Calculated properties

| Formula | Space group | Case | Theory | Remark | Result |
|---|---|---|---|---|---|
| Ru | No. 194 | B atoms randomly occupying interstitial sites, c = 12.0/100 per lattice site, no phonons, direction-averaged | r2SCAN + Kubo-Greenwood on PBEsol geometries | not checked against measurements | residual resistivity 39.4 μΩ cm; residual resistivity per defect concentration 3.3 μΩ cm per % of sites |
| sapphire (Al2O3) | - | arsenic substitutional on oxygen, orientationally averaged, 1×10²⁰ cm⁻³ defects in the +5 charge state, As displaced on relaxation into an interstitial–vacancy-like pair, without phonon–carrier scattering | HSE06 (partly with r2SCAN force constants) + T-matrix and Boltzmann transport | the same calculation in r2SCAN missed its lab check on dopants that give free carriers; the defect's scattering is probably a little low; rough, as an atom is too loosely held to be harmonic | lattice thermal conductivity at 200 K 26.1 W/(m K); lattice thermal conductivity at 400 K 15.8 W/(m K); lattice thermal conductivity at 600 K 11.8 W/(m K) |
| bare Cu(111) surface | - | inhibitor layer of 1-hexene (bound by BuCHCH2 → C6H11* + ½ H2), 1.48 nm² surface unit cell | r2SCAN+rVV10 | this method missed its lab check on layers' densities and losses; the full layer is unfavourable at 200 °C and 100 Pa | saturation coverage (until sites run out or further molecules gain over 0.5 eV less than the first) 2.7 molecules per nm² |
| RuAl | No. 221 | vacancy-assisted manganese migration, occupying the Al lattice site, associated with a missing Al atom | optB86b-vdW on r2SCAN geometries | the same calculation in r2SCAN missed its lab check; the vacancy wasn't relaxed in its final electronic state | activation energy of diffusion at a fixed vacancy concentration 3.97 eV |
| gas-phase dissociation SnCl2(NHMe2) → SnCl(NHMe2) + Cl | - | - | PBE0-D3(BJ)//ωB97X-D3(BJ) | not checked against measurements | bond dissociation energy at 0 K 4.14 eV |
| clean (110) surface of GaAs | - | neutral Sb atom on As's site, surface cell area 1.35 nm² | r2SCAN+rVV10 | this method missed its lab check | segregation energy from the sixth atomic layer to the top atomic layer (negative if favourable) -0.39 eV; segregation energy from the sixth atomic layer to the second atomic layer (negative if favourable) -0.06 eV; segregation energy from the sixth atomic layer to the third atomic layer (negative if favourable) -0.08 eV; segregation energy from the sixth atomic layer to the fourth atomic layer (negative if favourable) -0.02 eV |
| the gas-phase oxidative addition Ru(CO)3 + H2 → RuH2(CO)3 | - | - | ωB97X-D3(BJ) | - | transition-state entropy at 298 K and 1 bar (relative to the separated reactants, singlet path, step 2 of 2) -115.9 J/(mol K); zero-point contribution to the transition-state enthalpy (relative to the separated reactants, singlet path, step 2 of 2) 15.0 kJ/mol |
| amorphous InGaZnO4 generated with a cooling rate of 3 K/ps | - | O atom (bonded to 1 Ga and 3 Zn; 3.88 Å from the defect) at interstitial H (charge +1; as a hydroxyl; nearest metals Ga at 2.4 Å, In at 2.6 Å, Zn at 2.7 Å, Zn at 2.7 Å and Ga at 2.9 Å) | DFT (r2SCAN) | such values missed their lab check; a learned potential made the glass | quadrupole coupling C_Q of ¹⁷O -1.88 MHz; field-gradient asymmetry η 0.88 |
| MoCl4* + Al* -> MoCl3* + AlCl* on Mo (321) | - | - | harmonic transition-state theory on optB88-vdW//rev-vdW-DF2 | the same calculation in rev-vdW-DF2 missed its lab check on barriers; the barrier may be too low, as DFT didn't follow the whole path; a reactant or product has no intact minimum | log10 of the forward rate constant in s⁻¹ (200 °C, per site at unit coverages) 5.5; log10 of the forward rate constant in s⁻¹ (300 °C, per site at unit coverages) 6.8; log10 of the forward rate constant in s⁻¹ (400 °C, per site at unit coverages) 7.7 |
| substitutional Re on the W site with an adjacent H adatom in freestanding single-layer 2H-WSe2 | - | - | r2SCAN+rVV10 | the same atoms are lower as another defect; a lower bound, as the guest's own compounds aren't counted; not checked against measurements | formation energy when neutral (W-rich, with Re from hcp Re and H from H2 gas) 2.56 eV; formation energy when neutral (Se-rich, with Re from hcp Re and H from H2 gas) 0.94 eV |
| c-C(CH2CH3)(SiH)CHCHCHCH on NiSi(111) with mixed Ni/Si termination | - | - | rev-vdW-DF2 | the surface itself rearranges | net Bader charge on the adsorbate -0.99 e; work function change on adsorption (one adsorbate per 1.16 nm²) -0.50 eV; highest harmonic wavenumber of the adsorbate 3098 cm-1 |
| freestanding GaN thin film with (0001) orientation and 10 cation layers derived from the wurtzite structure (P63mc) | - | clean surface | r2SCAN+rVV10 | this method missed its lab check; the relaxation didn't fully converge | change from the bulk in the spacing between cation layers 7 and 8 (counted from the polarization's positive face) -0.4 %; change from the bulk in the spacing between cation layers 8 and 9 (counted from the polarization's positive face) -0.2 %; change from the bulk in the spacing between cation layers 9 and 10 (counted from the polarization's positive face) 0.5 % |
| the reaction SiH4* → SiH3* + H* on Rh(111) precovered with 1.9 acac per nm² | - | 1.57 nm² cell, acac: acetylacetonate | rev-vdW-DF2 | the saddle is mainly another motion than the bond's breaking | Si-H distance in the transition state (breaking bond) 1.57 Å; magnitude of the transition state's imaginary frequency (rigid slab) 65 cm-1; net Bader charge on the adsorbate in the transition state 0.12 e; zero-point correction to the forward barrier 0.01 eV |
| amorphous In-Ga-Zn oxide (In:Ga:Zn = 4:1:1) | - | O atom (bonded to 3 In and 1 Zn; 2.89 Å from the defect) at interstitial H (charge -1; as H on metal; nearest metals In at 1.8 Å, In at 2.5 Å, In at 2.9 Å, Zn at 3.3 Å and Zn at 3.5 Å) | DFT (r2SCAN) | such values missed their lab check; a learned potential made the glass; usually not the lowest form at this charge; includes a lasting rearrangement of the glass | quadrupole coupling C_Q of ¹⁷O -2.60 MHz; field-gradient asymmetry η 0.59 |
| Hf4NiP | No. 124 | relaxed using the r2SCAN functional | DFT (r2SCAN) | - | mean Fermi velocity 3.26 ×10⁵ m/s |
| WCl6 adsorbed on bare Si(100), with buckled dimers (p(2×2)) | - | coverage 0.85 per nm², reacted: split into WCl3 (on Si) and 3 × Cl (on Si), 3 W-Cl bonds opened | HSE06-D3//r2SCAN+rVV10 | the same calculation in r2SCAN+rVV10 missed its lab check; other products may be lower | reactive adsorption energy from the gas (negative if exothermic) -6.38 eV |
| gas-phase formation of MoO2BrCl and BBrCl2 from MoO2Br2 and BCl3 via ligand exchange | - | - | transition-state theory with Eckart tunneling on CCSD(T)//ωB97X-D3(BJ) | not checked against measurements; its basis overbinds saddles with such heavy atoms, so the barrier is probably too low | log10 of the rate constant in cm³ molecule⁻¹ s⁻¹ (100 °C, high-pressure limit) -21.5; log10 of the rate constant in cm³ molecule⁻¹ s⁻¹ (200 °C, high-pressure limit) -20.1; log10 of the rate constant in cm³ molecule⁻¹ s⁻¹ (300 °C, high-pressure limit) -19.2; log10 of the rate constant in cm³ molecule⁻¹ s⁻¹ (400 °C, high-pressure limit) -18.5 |
| GaN in the NaCl (B1) structure containing 8.33% yttrium on the metal sites | - | zero stress, one Ga44Y4N48 special quasirandom structure (SQS) | DFT (LDA) | not checked against measurements | lattice constant a 4.251 Å |
| amorphous In-Ga-Zn oxide (In:Ga:Zn = 1:2:1) | - | O atom (bonded to 1 Ga and 2 Zn; 3.78 Å from the defect) at interstitial H (charge -1; as a hydroxyl; nearest metals Zn at 2.5 Å, Zn at 2.5 Å, Zn at 2.5 Å, Ga at 3.2 Å and Ga at 3.2 Å) | DFT (r2SCAN) | not checked against measurements; a learned potential made the glass; metals trap two of the electrons, and in HSE06 such forms are almost never as stable as charge +1; includes a lasting rearrangement of the glass; without the cell's charged background, about 0.2 eV higher per unit of positive charge; with the core hole its sign may differ | initial-state O 1s binding-energy shift (relative to its element's mean in the defect-free film) -0.62 eV; initial-state O 1s binding-energy shift (relative to the same atom without the defect) 0.02 eV |
| P-site-doped InP (F-43m) with 6.1×10²⁰ Se atoms per cm³ (3.12% of that sublattice) | - | ordered doping with neutral centers, lattice parameters constrained to undoped r2SCAN+rVV10 values, excluding spin-orbit coupling | DFT (r2SCAN) | the same calculation in HSE06 missed its lab check; the sampled k-points may miss some valleys | rise of the absorption edge (undoped host with as many electrons in jellium) 0.985 eV; optical effective mass (undoped host with as many electrons in jellium) 0.270 m_e; unscreened plasma energy (undoped host with as many electrons in jellium) 1.77 eV |
| SrRuO3/t-PbTiO3 (P4mm)/SrRuO3 (001) junction with SrO-terminated electrodes at zero bias (short circuit) | - | single-domain TiO2-terminated slab, 21 cation layers thick, cubic perovskite SrRuO3 constrained to the slab's in-plane lattice, abrupt contacts | PBEsol with a finer k-mesh on r2SCAN+rVV10 geometries | the same calculation in r2SCAN+rVV10 missed its lab check; sensitive to spin; carriers spilled into the film in r2SCAN+rVV10, so barriers and fields reflect a pinned band edge, not the interface; includes any change in the interface's bonding | change in the electron barrier on polarization switching (pointing away from the electrode minus toward it) 1.38 eV |
| amorphous multicomponent oxide with In, Ga and Zn cations in a mole ratio of 3:1:1 | - | O atom (bonded to 3 In and 1 Zn; 3.48 Å from the defect) at interstitial H (charge -1; as H on metal; nearest metals In at 1.8 Å, Ga at 1.8 Å, In at 3.1 Å, Ga at 3.1 Å and In at 3.4 Å) | HSE06 on r2SCAN geometries | such values missed their lab check; a learned potential made the glass; usually not the lowest form at this charge | quadrupole coupling C_Q of ¹⁷O -2.33 MHz |
| hydrogen-occupied oxygen vacancy (one H) in a-In-Ga-Zn-O, metal atomic ratio In:Ga:Zn = 3:2:1 | - | q = 0, H–Ga = 1.57 Å, H–Zn = 1.95 Å, nearest O at 2.36 Å from H | DFT (r2SCAN) | a learned potential made the glass | Bader charge of H -0.43 e |
| Ti at the coincidence interface of Ru(0001) with Al-terminated α-Al2O3(0001) | - | one solute atom per 0.76 nm², with Al2O3 strained -1.6% and -1.6% to fit a 3:1 surface-cell match at 30° rotation | DFT (r2SCAN) | not checked against measurements; an idealized interface, with no sites tried inside the Al2O3; the cell's two interfaces act on each other across the thin layer | free-surface segregation energy from a substitutional site in bulk Ru (negative if bound) (solute on the Ru fracture surface) -0.46 eV |